Simulation summary

Within r2SCAN+rVV10, the reaction O-AlMeCl* + O3 → O-AlCl(CH2-OOOH)* (oxidant's insertion; following O-H* + AlMe2Cl → O-AlMeCl* + CH4; the grafted Al is bonded to one O and one OH of the surface) on hydroxylated (101) surface of α-cristobalite SiO₂, 4.9 OH nm⁻², all single silanols (in-plane supercell area 1.63 nm²) is found to have a change in the pre-reaction adsorption energy on including ZPE of 0.04 eV and a ZPE contribution to the overall reaction energy, from the separated reactants to the product of 0.16 eV.
Within r2SCAN+rVV10, the etch step (*Si)2(*SiF)SiF + NF3(g) → (*Si)(*SiF)SiF2 + *Si(NF2) (NF3 breaking the Si-Si back bond) on F/Si(100)-(2×1) with F-Si-Si-F dimers (A_cell = 1.18 nm²) is found to have a ZPE(adsorbed reactant state) − ZPE(separated reactants) of 0.02 eV.